Q: What does r2SCAN+rVV10 give for Mn2PtTe6 in P-31m?
A: The resistivity times mean free path along worst axis is 30.6 ×10⁻¹⁶ Ω m² and the spin polarisation of current is 43 %.

Q: What does r2SCAN give for LaPdCu in C2/m?
A: The resistivity times mean free path along worst axis is 21.9 ×10⁻¹⁶ Ω m².

Task: estimate the r2SCAN+rVV10 result for Ba4RhO2 in Cmcm.
Answer: resistivity times mean free path along worst axis 150 ×10⁻¹⁶ Ω m²

Task: estimate the r2SCAN result for La4Sn5Ge2 in P2/m.
Answer: resistivity times mean free path along worst axis 38.6 ×10⁻¹⁶ Ω m²

Q: What does r2SCAN give for NiRh3Ga in Cmcm?
A: The resistivity times mean free path along worst axis is 18.4 ×10⁻¹⁶ Ω m² and the spin polarisation of current is -6 %.

Task: estimate the r2SCAN result for Ti5IrPd4 in P4/mmm.
Answer: resistivity times mean free path along worst axis 16.7 ×10⁻¹⁶ Ω m²

Task: estimate the r2SCAN result for LaAg6Sn6 in Immm.
Answer: resistivity times mean free path along worst axis 24.0 ×10⁻¹⁶ Ω m²

Q: What does r2SCAN give for Zr4W3 in P6/mmm?
A: The resistivity times mean free path along worst axis is 14.7 ×10⁻¹⁶ Ω m².

Task: estimate the r2SCAN result for VMo6 in R-3m.
Answer: resistivity times mean free path along worst axis 8.13 ×10⁻¹⁶ Ω m²

Task: estimate the r2SCAN result for Nb10Ga6C in P-31m.
Answer: resistivity times mean free path along worst axis 31.5 ×10⁻¹⁶ Ω m²

Task: estimate the r2SCAN result for Ti6MoNi5 in Immm.
Answer: resistivity times mean free path along worst axis 16.5 ×10⁻¹⁶ Ω m²

Q: What does r2SCAN give for Y5ZnSi2 in I4/mcm?
A: The resistivity times mean free path along worst axis is 52.4 ×10⁻¹⁶ Ω m².

Q: What does r2SCAN give for PdCu2Zn in I-4m2?
A: The resistivity times mean free path along worst axis is 11.1 ×10⁻¹⁶ Ω m².

Q: What does r2SCAN give for NiPdVSe4 in Imma?
A: The resistivity times mean free path along worst axis is 35.7 ×10⁻¹⁶ Ω m² and the spin polarisation of current is -18 %.

Task: estimate the r2SCAN result for ScSn2 in Cmmm.
Answer: resistivity times mean free path along worst axis 20.9 ×10⁻¹⁶ Ω m²

Q: What does r2SCAN give for BiSc6Se3 in P2_1/m?
A: The resistivity times mean free path along worst axis is 53.7 ×10⁻¹⁶ Ω m².